formula & symmetry & method & remark & formation enthalpy [eV per atom] \\
\hline
WNbSi$_2$ & R$\bar{3}$m & revTPSS & doubtful: it includes the strain energy of another functional's geometry & 0.15 \\